DFT results

## Si0.5Ge0.5(100), with OH on each dimer's Si and H on its Ge, on alternate sides of the row, C atom (in C4H10Al; bonded to 2 H, C and Al; one of 2 alike) of reacted AlEt3 (split into C4H11AlO (with OH from the slab, with no bond to the surface) and C2H5 (on Si)), coverage 0.82 per nm²
r2SCAN ΔSCF on r2SCAN+rVV10 geometries results
remark: not checked against measurements; one random arrangement of the alloy; other products may be lower
C 1s core-level shift vs. C bonded to 2 H, C and Al in gas-phase Al(C2H5)3: -0.80 eV
initial-state part of the C 1s binding-energy shift relative to C bonded to 2 H, C and Al in gaseous AlEt3: 0.31 eV
final-state part of the C 1s CLS vs. C bonded to 2 H, C and Al in gas-phase triethylaluminum: -1.11 eV

## WSe<sub>2</sub> (N = 5) in the AbA–CaC–BcB–CaC–AcA stacking order, stacking notation starts at the bottom, capitals mark anions
rev-vdW-DF2 results
remark: not checked against measurements; sensitive to the choice of valence shells
interlayer adhesion energy per interface: 22.63 meV/Å²

## Pd3Si-terminated Fe2P-type Pd2Si(0001) / 7.4 F atoms per nm² / Pd3Si2-terminated Fe2P-type Pd2Si(0001) junction, listed from the bottom up, close-packed rows parallel, the two leads twinned
LAK + Landauer transport results
remark: the same calculation in r2SCAN missed its lab check on sharp joins of pure metals; an idealized interface; may not be converged; a lower structure may exist
specific resistance (resistance × area): 3.05 fΩ m²
electron reflection coefficient R (mean): 59.4 %
Landauer conductance per unit area: 0.1947 ×10¹⁵ S/m²

## reaction Ru(cymene)(chd)* → Ru(chd)* + cymene* on Ru(0001) precovered with 5.0 H per nm², 1.59 nm² cell, chd: 1,3-cyclohexadiene, cymene: p-cymene
optB88-vdW//rev-vdW-DF2 results
remark: the same calculation in rev-vdW-DF2 missed its lab check on clean surfaces' barriers; the search may have missed a lower arrangement of the layer; the clean surface's value is doubtful; DFT didn't follow the whole path
transition-state energy relative to that on the clean surface, both referenced to the gas phase: 0.06 eV

## an intermediate of the gas-phase ligand exchange RhF6 + SiH2I2 → RhF5I + SiH2FI, quartet, whose only reacting bonds are the old Rh-F and the new Si-F
ωB97X-D3(BJ) results
total spin population on the atoms of the first reactant: 1.37

## P-doped silica glass (PSG, atomic P/Si = 1/8, Si<sub>32</sub>P<sub>4</sub>O<sub>74</sub> supercell), reaction P=O + HCl → P(Cl)-OH of one molecule with one P=O bond, at one 1.45 Å double bond between the attacked P (bonded to 4 O) and O (bonded to 1 P), selected for its low transition state
transition-state theory on r2SCAN+rVV10 results
remark: not checked against measurements; the glass is a bond-switching model; may be several orders of magnitude too high; the highest of 2 saddles; no tunnelling or back reaction
intrinsic rate constant at 25 °C with the molecule in place at the bond (log10 of the value in s⁻¹): -7.5
reaction rate per bond at 25 °C in equilibrium with a gas reservoir at 1 bar (log10 of the value in s⁻¹): -9.2

## NH* on Ir(100)
r2SCAN+rVV10//rev-vdW-DF2 results
remark: the same calculation in rev-vdW-DF2 missed its lab check
formation energy with NH<sub>3</sub>(g) and H<sub>2</sub>(g) as reference states: -0.33 eV

## the gas-phase ligand exchange Mo(CH2CHCH2)Cp(CO)2 + SiH2Cl2 → MoHCp(CO)2 + SiHCl2CH2CHCH2
PW6B95-D3(BJ)//ωB97X-D3(BJ) results
remark: not checked against measurements
298 K reaction enthalpy: 133.1 kJ/mol

## gas-phase abstraction MoH2(EtCp)2 + OH → MoH2(cyclo[C(CHCH3)CHCHCHCH])(EtCp) + H2O
transition-state theory with Eckart tunneling on r2SCAN-D4//ωB97X-D3(BJ) results
remark: not checked against measurements; overstated, as the saddle lies below the reactants
log₁₀ of the rate coefficient in cm³ molecule⁻¹ s⁻¹ at 100 °C in the high-pressure limit: -9.3
log₁₀ of the rate coefficient in cm³ molecule⁻¹ s⁻¹ at 200 °C in the high-pressure limit: -9.2
log₁₀ of the rate coefficient in cm³ molecule⁻¹ s⁻¹ at 300 °C in the high-pressure limit: -9.2
log₁₀ of the rate coefficient in cm³ molecule⁻¹ s⁻¹ at 400 °C in the high-pressure limit: -9.1

## amorphous In-Ga-Zn-O (In:Ga:Zn = 1:2:1), Zn atom (bonded to 4 O; 3.12 Å from the defect) at an O vacancy holding two H (charge +2; as one H on metal and a hydroxyl; the missing O was bonded to 2 Ga and 1 Zn; nearest metals Ga at 1.7 Å, Zn at 2.1 Å, Ga at 2.9 Å, Ga at 3.1 Å and Zn at 3.3 Å)
r²SCAN results
remark: not checked against measurements; a learned potential made the glass; includes a lasting rearrangement of the glass; without the cell's charged background, about 0.2 eV higher per unit of positive charge; with the core hole its sign may differ
initial-state Zn 1s core-level shift (CLS) from the mean Zn binding energy in the defect-free film: 0.17 eV
initial-state contribution to the Zn 1s binding energy shift, referenced to the same atom with no defect present: 0.24 eV

## Ge(111):H, reaction H* + H* → H2(g) (recombinative desorption) at two neighbouring top atoms (Ge-H and Sn-H), 1.25 nm² surface cell
rev-vdW-DF2//r2SCAN+rVV10 results
remark: r2SCAN+rVV10 missed its lab check on barriers
activation barrier: 1.15 eV
E<sub>a</sub>,rev (from adsorbed products): 0.47 eV

## CdI2-type HfS<sub>2</sub>, Mn replacing Hf
r2SCAN+rVV10 results
no. of unpaired electrons for defect charge 0: 3
no. of unpaired electrons for defect charge -1: 4
on-site magnetic moment of Mn in the 0 charge state, integrated over the PAW sphere: 3.21 Bohr magnetons
on-site magnetic moment of Mn in the -1 charge state, integrated over the PAW sphere: 3.80 Bohr magnetons

## amorphous InGaO_x (In/Ga = 1/1), In atom (with a share of the trapped electrons; neighbours O at 2.09, 2.22, 2.24 and 2.27 Å; nearest metal Ga at 2.66 Å; 2.82 Å from the defect) at an O vacancy holding one H (charge -1; as H on metal; the missing O was bonded to 1 In and 2 Ga; nearest metals Ga at 2.0 Å, Ga at 2.2 Å, In at 2.3 Å, In at 2.8 Å and In at 3.5 Å)
HSE06 on r2SCAN geometries results
remark: such values missed their lab check, which had only other elements; a learned potential made the glass; metals trap two of the electrons, and in HSE06 such forms are almost never as stable as charge +1; includes a lasting rearrangement of the glass
QCC C_Q for In-115: -227 MHz
quadrupolar asymmetry parameter η<sub>Q</sub>: 0.26

## Ga-terminated GaSb(001) capped with Al<sub>2</sub>O<sub>3</sub>, Ga atom (bonded to 4 Sb at 2.63 to 2.67 Å; 6.7 Å into the GaSb from the interface) in a stack
HSE06 results
remark: one small model of the interface
IAO atomic charge of gallium in the electronic ground state: -0.20 e

## ZB InP, diffusion of interstitial Sb, path: the lowest for long-range travel, charge +3
r²SCAN results
migration barrier E<sub>m</sub>: 0.83 eV

## nickel silicide Ni<sub>2</sub>Si in Pnma, Cd diffusion via vacancies, Ni sublattice, paired with V_Ni, lattice parameters b < a < c, rich limits at the elemental references or the onset of spontaneous vacancy formation, other compounds not considered
r²SCAN results
remark: this method missed its lab check; diffusion in real samples may be far faster
Ni-rich activation energy for diffusion via equilibrium vacancies: 2.22 eV
Si-rich activation energy for diffusion via equilibrium vacancies: 1.43 eV

## (101) surface of α-cristobalite SiO<sub>2</sub> with 4.9 Q³ silanols/nm², band of the bend of CH bonded to two C and Ru (the 8th highest in wavenumber of 8 such; 2 modes per cell) at the reacting site after the step Ru(chd)(CO)3 → Ru(chd)(CO)2* + CO (chd = 1,3-cyclohexadiene), cell area 1.6 nm²
PBEsol results
remark: not checked against measurements; the product may have lower forms
IR intensity per cell with the field normal to the surface: 4.2 km/mol

## cubic diamond (C), substitutional Be next to substitutional Ge, charge 0, atom: Be with 6 C at 1.62 to 1.97 Å and 1 Ge at 1.98 Å, part of the defect
r2SCAN ΔSCF results
remark: such values missed their lab check, which had only other elements; one k-point can split like atoms by about 0.3 eV; functionals differ on Be's initial-state shifts
initial-state Be 1s binding-energy shift with respect to the Be_C defect with charge -2: 6.34 eV
final-state component of the Be 1s CLS (vs. Be_C with q = -2): -0.01 eV

## the reaction SiH4* → SiH3* + H* on Si-terminated tetragonal WSi2(112) precovered with 4.8 CH3 per nm², 1.24 nm² cell
optB88-vdW//rev-vdW-DF2 results
remark: not checked against measurements
Δ<sub>r</sub>E for separately adsorbed species: -0.14 eV

## amorphous In-Ga oxide (In:Ga = 3:1), O atom (bonded to 1 In and 2 Ga at 1.84 to 2.17 Å), defect-free, quenched sample 7
r2SCAN with semicore states results
remark: such values missed their lab check; a learned potential made the glass
C_Q(¹⁷O): 5.79 MHz

## hafnium zirconium oxide HfZrO<sub>4</sub> in Pc, Si replacing Hf next to an O monovacancy, 2Hf+1Zr-coordinated O site (mean 2.11 Å), net spin polarization 0 μB in the 0 charge state and 1 μB in the -1 charge state, 0 state taken in its metastable configuration
DD-r2SCAN results
remark: such values missed their lab check
vertical optical emission energy, conduction band to defect, charge 0 before capture: 0.23 eV
vertical photoionisation energy for electron release from charge state -1: 2.42 eV

## bare α-Al<sub>2</sub>O<sub>3</sub> (0001) substrate, surface O atom (bonded to 3 Al, and to Ta of the adsorbate; level with the adsorbate-free surface's top heavy atom; one of 3 alike) beside intact adsorbed TaF5, 0.73 nm⁻² coverage
r2SCAN on r2SCAN+rVV10 geometries results
net Bader charge of the oxygen atom in the ground state: -1.56 e
Bader charge of O with the core hole (hole charge included): -0.92 e
spread of the O 1s initial-state shifts across like atoms (highest minus lowest): 0.36 eV

## amorphous In-Ga-Zn-O (In:Ga:Zn = 4:1:1), O atom (of a hydroxyl; neighbours In at 2.16 Å (which has 6 O), In at 2.32 Å (6 O), In at 2.48 Å (6 O); H at 0.983 Å; 0.98 Å from the defect) at interstitial H (charge -1; as a hydroxyl; nearest metals In at 2.5 Å, In at 2.5 Å, Zn at 2.5 Å, In at 2.8 Å and In at 3.0 Å)
r²SCAN results
remark: such values missed their lab check; a learned potential made the glass; metals trap two of the electrons, and in HSE06 such forms are almost never as stable as charge +1; includes a lasting rearrangement of the glass
C_Q(¹⁷O): -5.51 MHz
quadrupolar asymmetry parameter η<sub>Q</sub>: 0.58

## the reaction HCO* → CO* + H* on Si-terminated ZrSi2(021) (axes c < a < b)
r2SCAN+rVV10//rev-vdW-DF2 results
remark: the same calculation in rev-vdW-DF2 missed its lab check
activation energy from the adsorbed reactant: 1.09 eV